Simulation summary

## SrPdAg4 (P-6m2, no. 187), neutral vacant Sr site, 36-atom supercell, referenced to the pure elements
MACE-MPA-0 (machine-learned potential) results
formation energy: 2.93 eV